Sc7V9O24 in P1 by r2SCAN+U -> mean Bader basin volume (Sc) 8.5 Å³, mean Bader basin volume (V) 8.4 Å³, mean Bader basin volume (O) 12.8 Å³
monoclinic NiP2 by r2SCAN meta-GGA -> electron density of states mass 0.49 m_e, effective density of conduction states at 300 K 8.7e+18 per cm³, distance to the next conduction band 0.79 eV, hole mass 0.59 m_e, hole density of states mass 4.8 m_e, effective density of valence states at 300 K 2.6e+20 per cm³
LaCu5P3 in Cmcm by r2SCAN meta-GGA -> mean interband ε2 from 800 to 2500 nm 17
Ti2MoRh in P4/mmm by r2SCAN meta-GGA -> colour CIELAB (L*) 81, colour CIELAB (a*) 2, colour CIELAB (b*) 6, colour CIELAB (C*) 6
MgAu2Sn in Pm by r2SCAN meta-GGA -> mean Bader charge (Mg) 1.61 e, mean Bader charge (Au) -1.14 e, mean Bader charge (Sn) 0.67 e
BaNi2Ge in R-3m by r2SCAN meta-GGA -> quadrupole coupling size (Ni) 15.3 MHz, highest NQR line (Ni) 7.64 MHz, field gradient Vzz (Ge) 11.5 ×10²¹ V/m², field gradient's asymmetry (Ge) 0.00, quadrupole coupling size (Ge) 54.6 MHz, highest NQR line (Ge) 9.10 MHz
YMgAu2Al2 in P-3m1 by r2SCAN meta-GGA -> permittivity at 633 nm (ε1) -4.8, permittivity at 633 nm (ε2) 9.6
Ni4Sb in I4/m by r2SCAN meta-GGA -> states at the Fermi level per eV per atom of its element (Ni 3d) 0.82, states at the Fermi level per eV per atom of its element (Sb 5s) 0.070, states at the Fermi level per eV per atom of its element (Sb 5p) 0.26
InCrF6 in R-3 by r2SCAN+U -> site moments (Cr) 2.42 μB
Cr3Fe2Si2 in R3m by r2SCAN meta-GGA -> magnetisation 0.34 T, spin polarisation at Fermi level 72 %
CrSO4·5H2O in P-1 by r2SCAN+U+rVV10 -> field gradient Vzz (S) 0.80 ×10²¹ V/m², field gradient's asymmetry (S) 0.27, quadrupole coupling size (S) 1.35 MHz, highest NQR line (S) 0.683 MHz
ReBrCl6 in C2/c by r2SCAN+rVV10 -> electron mass (at 15° from c) 5.9 m_e, electron mass (at 15° from the normal to the bc plane) 9.0 m_e, electron mass (along b) 11 m_e